DFT results

an isolated pair of neutral Hf and Pt atoms, lowest electronic state found, the interaction energy over the bare nuclei's repulsion
functional: scalar-relativistic r2SCAN
remark: not checked against measurements
screening function (0.45 Å apart): 0.0413
screening function (0.5 Å apart): 0.0323
screening function (0.6 Å apart): 0.0196
screening function (0.7 Å apart): 0.0124
screening function (0.8 Å apart): 0.00803
screening function (0.9 Å apart): 0.00526

a-SrTiO3, reaction Ti-O + H2O → Ti-OH + H-O of one molecule with one Ti-O bond, at one 1.78 Å bond picked as typical, with the attacked Ti bonded to 4 O, and the leaving O to 1 Ti and 3 Sr at angles of 99°, 108° and 133° to the bond
functional: r2SCAN+rVV10
remark: barely checked against measurements; a learned potential made the glass; other bonds change too; probably about 0.2 eV too low, to judge by coupled cluster on molecules; the search is unsure in glasses with a metal; includes the molecule's move from another atom, where it may react more easily; the attacked bond doesn't fully break
activation barrier (from the molecule's lowest state beside the bond): 1.22 eV

ordered Mg0.5Hg0.5 (Pm-3m)
functional: r²SCAN
lattice constant a: 3.450 Å
experiment: a = 3.44 Å (CsCl type)

hexagonal molybdenum ditelluride, B interstitial (B_i), with the pure elements as reservoirs
functional: HSE06
remark: a lower state may be missing; not checked against measurements
formation energy with Fermi level in mid gap: 1.20 eV
most stable charge with Fermi level in mid gap: 0.00 e
formation energy with Fermi level at valence band top (charge +1): 0.65 eV
formation energy with Fermi level at valence band top (charge 0): 1.20 eV
formation energy with Fermi level at valence band top (charge -1): 1.94 eV